First-principles data

With r2SCAN + T-matrix and Boltzmann transport, we obtain for a substitutional silver impurity at the silicon site in 3C-SiC (F-43m, #216) (charge q = 0, 2S = 3, n_def = 1×10²⁰ cm⁻³, T = 300 K, BTE-RTA) (remark: this method missed its lab check; leaves out scattering by the defect's spin or reorientation; may not be converged in the phonon mesh) a frequency below which phonons carry 50% of the heat of 2.6 THz and a cutoff phonon mean free path for 50% accumulation of κ_lat of 690 nm.